Simulation summary

We ran rev-vdW-DF2 on the band of the Si-O stretch of O bonded to Ru and Si (mixed with the motion of the slab's own bonds; one mode per cell) at the reacting site after the step O-H* + RuCp2 → O-Ru(C5H5)* + CpH on alpha-cristobalite SiO2 (101) surface carrying 4.9 × 10¹⁴ single silanols/cm² (1.6 nm² cell) (remark: such values missed their lab check in r2SCAN+rVV10; the product may have lower forms) and found that its harmonic wavenumber is 981 cm-1. When the Si_In defect in cubic In2O3 (charge +1, S6 symmetry, local vibrational mode: the highest of 3 found about its light atoms, mostly of atoms other than the defect's Si) is calculated with HSE06 at r²SCAN's lattice (remark: its lab check passed, but had no case like this; further local modes may be missing), the harmonic wavenumber is 667 cm-1. When the band of the bend of GeH bonded to Ge and two Si (2 modes per cell) at the reacting site after the step SnH4(g) → SnH3* + H* (at the two atoms of one dimer (bare Ge and bare Ge)) on (001) face of silicon (2×1 structure, rest of the surface covered with H) (2.4 nm² cell) is calculated with GGA-PBEsol (remark: the product may have lower forms), the harmonic wavenumber (intensity-weighted mean) is 541 cm-1. When gaseous ScBr3⁺ (doublet, cation of: scandium tribromide) is calculated with ωB97X-D3(BJ), the harmonic wavenumber (mode 1 of 6 in ascending order) is 45 cm-1, the harmonic wavenumber (mode 2 of 6 in ascending order) is 51 cm-1, the harmonic wavenumber (mode 3 of 6 in ascending order) is 140 cm-1, the harmonic wavenumber (mode 4 of 6 in ascending order) is 245 cm-1, the harmonic wavenumber (mode 5 of 6 in ascending order) is 304 cm-1 and the harmonic wavenumber (mode 6 of 6 in ascending order) is 436 cm-1.